{"formula": "CCHCHCHCCHC adsorbed on Ru(10-11)", "xc": "rev-vdW-DF2", "q_Bader(ads) [e]": -1.45, "work-function difference between the surface with and without the adsorbate, one adsorbate per 0.93 nm² [eV]": -0.74, "highest harmonic wavenumber of the adsorbate [1/cm]": 3058}
{"formula": "AlH(hfac) species adsorbed on a (111)-oriented iridium surface", "case": "hfac: hexafluoroacetylacetonate", "xc": "rev-vdW-DF2", "remark": "a bond is so stretched that an adsorbate may be little more than its pieces; some starts fell apart, so it may be short-lived", "q_Bader(ads) [e]": 0.54, "work-function difference between the surface with and without the adsorbate, one adsorbate per 1.61 nm² [eV]": -0.16, "highest harmonic wavenumber of the adsorbate [1/cm]": 3042}
{"formula": "Mo(C2H5)Br3/Mo(110)", "xc": "rev-vdW-DF2", "remark": "some starts fell apart, so it may be short-lived", "q_Bader(ads) [e]": -1.38, "work-function difference between the surface with and without the adsorbate, one adsorbate per 1.12 nm² [eV]": -0.80, "highest harmonic wavenumber of the adsorbate [1/cm]": 3034}
{"formula": "GaEt3 adsorbed on dried amorphous SiO2, with strained, exposed Si and 1.4 free OH per nm²", "case": "coverage 0.69 per nm², intact", "xc": "r2SCAN+rVV10", "remark": "one small patch, and a learned potential made the glass; the surface is metastable, as it has a lower form; at best metastable, as a reacted form is lower in r2SCAN+rVV10", "total Bader charge summed over the adsorbate atoms, net of nuclear charge [e]": 0.01, "vacuum level shift ΔE_vac due to adsorption [eV]": 0.05}